Compound  Space group  Case  Theory  Remark  Result
hexagonal Ti5Si3  #193  one B atom captured by the Si monovacancy, B next to 9 Ti, including the vacancy's formation, B taken from B2H6 with release of H2, removed Si referred to the pure element  r2SCAN+rVV10 on rescaled r2SCAN geometries  not checked against measurements  heat of solution without zero-point correction 1.28 eV; ΔE_sol (with r2SCAN ZPE correction) 0.91 eV
hexagonal Re  #194  point defect Fe_Re  PBEsol on r2SCAN geometries  not checked against measurements  dissolution energy of Fe, referenced to bulk Fe 0.18 eV
an extra Rh atom in amorphous GeS2  -  charge 0, mean over cells' lowest sites  HSE06 on r2SCAN geometries  not checked against measurements; a learned potential made the glass; the guest binds to a flaw of the glass in some cells; the glass settled further in some cells  solution energy relative to an isolated Rh atom -4.92 eV
Pt atom dissolved interstitially in amorphous Si3N4  -  charge +1, Fermi level at mid-gap, mean over cells' lowest sites  HSE06 on r2SCAN geometries  not checked against measurements; a learned potential made the glass; the guest binds to a flaw of the glass in some cells  solution energy relative to an isolated Pt atom -2.68 eV
V2N  P-31m  interstitial Sn  PBEsol on r2SCAN geometries  not checked against measurements  dissolution energy of Sn, referenced to bulk Sn 7.35 eV
Mn atom dissolved interstitially in amorphous Al2O3  -  charge +3, Fermi level at mid-gap, mean over cells' lowest sites  PBEsol on r2SCAN geometries  not checked against measurements; a learned potential made the glass; the glass settled further in some cells  E_sol (ref. bulk Mn) 1.82 eV; solution energy relative to an isolated Mn atom -2.73 eV
hexagonal NbSi2  #180  point defect Li_Nb  RPBE on r2SCAN geometries  not checked against measurements  solution energy of Li relative to bulk Li and bulk Nb 2.41 eV
Ru atom dissolved interstitially in amorphous GeO2  -  charge +2, Fermi level at mid-gap, mean over cells' lowest sites  DD-PBE0 on r2SCAN geometries  not checked against measurements; a learned potential made the glass  solution energy relative to an isolated Ru atom -4.13 eV
an extra Y atom in fluorosilicate glass (SiOF) with 7% F  -  charge +1, Fermi level at mid-gap, mean over cells' lowest sites  HSE06 on r2SCAN geometries  not checked against measurements; the glass is a bond-switching model  solution energy relative to an isolated Y atom -5.40 eV
amorphous SnO2  -  one triplet O2 molecule, at one cell's lowest site, centred 2.16 Å from the nearest atom of the undisturbed glass, closest contact O to O 2.27 Å  PBE0-D3(BJ) on r2SCAN+rVV10 geometries  not checked against measurements; a learned potential made the glass; the search can miss sites where the gas takes an electron or reacts  dissolution energy (referenced to the free gas, negative if favorable) 2.03 eV
orthorhombic NiSi  #62  point defect Sb_Ni  PBEsol on r2SCAN geometries  not checked against measurements  solution energy of Sb relative to bulk Sb and bulk Ni 4.95 eV
VSi2  P6222  B trapped at a vacancy of Si, B next to 5 Si and 5 V, including the vacancy's formation, B taken from B2H6 with release of H2, removed Si referred to the pure element  PBEsol on rescaled r2SCAN geometries  not checked against measurements  heat of solution without zero-point correction 1.48 eV; ΔE_sol (with r2SCAN ZPE correction) 1.10 eV
orthorhombic TiSi2  #63  point defect C_i, most stable site, C taken from diamond  r2SCAN+rVV10 on rescaled r2SCAN geometries  not checked against measurements  heat of solution without zero-point correction 2.47 eV
cubic ScAl  #221  point defect W_Sc, rich limits set by the pure elements or spontaneous vacancies, ignoring other compounds  PBEsol on r2SCAN geometries  not checked against measurements  solution energy of W under Sc-rich conditions, relative to bulk W 2.33 eV; solution energy of W under Al-rich conditions, relative to bulk W 1.40 eV
TiAlN2  I41/amd  Be on Ti's site, an ordered alloy  r2SCAN  not checked against measurements  solution energy of Be relative to bulk Be and bulk Ti 2.03 eV
cubic IrAl  #221  point defect Ni_Ir  r2SCAN  not checked against measurements; the ideal crystal is unstable in this method; may not be converged with the cell's size  solution energy of Ni relative to bulk Ni and bulk Ir 0.69 eV
hexagonal TaN  #187  point defect La_Ta  PBEsol on r2SCAN geometries  not checked against measurements; a structure wasn't relaxed in its final electronic state; may not be converged with the cell's size  solution energy of La relative to bulk La and bulk Ta 4.67 eV
hexagonal Pd2Si  #189  point defect La_Si, the lowest of the inequivalent sites, rich limits set by the pure elements or spontaneous vacancies, ignoring other compounds  RPBE on r2SCAN geometries  not checked against measurements  solution energy of La under Pd-rich conditions, relative to bulk La -1.43 eV; solution energy of La under Si-rich conditions, relative to bulk La 0.56 eV
hexagonal Ti3SiC2  #194  point defect Ga_i  RPBE on r2SCAN geometries  not checked against measurements; it pushes an atom of Si off its site  dissolution energy of Ga, referenced to bulk Ga 1.14 eV
HfC  Fm-3m  B trapped at a vacancy of C, B next to 6 Hf, including the vacancy's formation, B taken from B2H6 with release of H2, removed C referred to the pure element  r2SCAN+rVV10 on rescaled r2SCAN geometries  not checked against measurements  heat of solution without zero-point correction 1.52 eV; ΔE_sol (with r2SCAN ZPE correction) 1.19 eV
hexagonal NbB2  #191  point defect Ag_i  optB86b-vdW on r2SCAN geometries  not checked against measurements; it pushes an atom of B off its site  dissolution energy of Ag, referenced to bulk Ag 9.25 eV
hexagonal MoC  #187  point defect Ag_Mo, rich limits set by the pure elements or spontaneous vacancies, ignoring other compounds  RPBE on r2SCAN geometries  not checked against measurements  solution energy of Ag under Mo-rich conditions, relative to bulk Ag 5.07 eV; solution energy of Ag under C-rich conditions, relative to bulk Ag 4.70 eV
amorphous LaAlO3  -  one Ne atom, at one cell's lowest site, centred 2.4 Å from the nearest atom of the undisturbed glass, closest contact Ne to O 2.60 Å  PBE0-D3(BJ) on r2SCAN+rVV10 geometries  not checked against measurements; a learned potential made the glass  dissolution energy (referenced to the free gas, negative if favorable) 0.32 eV
NbN  P-6m2  Ir on N's site, rich limits set by the pure elements or spontaneous vacancies, ignoring other compounds  optB86b-vdW on r2SCAN geometries  not checked against measurements  solution energy of Ir under Nb-rich conditions, relative to bulk Ir 6.82 eV; solution energy of Ir under N-rich conditions, relative to bulk Ir 9.49 eV